Calculations on Na<sub>4</sub>SSe (space group P4/mmm) with revPBE yield an energy of mixing ΔE<sub>mix</sub> (reference states: Na<sub>2</sub>S and Na<sub>2</sub>Se, both in space group Fm-3m) of 4.315 meV/atom.
With WC, we obtain for Na<sub>8</sub>S<sub>3</sub>Se (space group Pm-3m) (remark: doubtful: it includes the strain energy of another functional's geometry) an energy of mixing ΔE<sub>mix</sub> (reference states: Na<sub>2</sub>S and Na<sub>2</sub>Se, both in space group Fm-3m) of 3.171 meV/atom.